Calculated properties

| formula | symmetry | method | energy of formation [eV per atom] |
|---|---|---|---|
| Li$_{3}$Rh | Fm-3m, #225 | r²SCAN | 0.00 |
| Cd3Sb2O8 | C2/m | r²SCAN | -1.45 |
| ZnGeSe$_{3}$ | C222$_{1}$, #20 | r2SCAN+rVV10 | -0.50 |
| AgIr$_{2}$Te$_{4}$ | P-3m1, #164 | r2SCAN+rVV10 | -0.20 |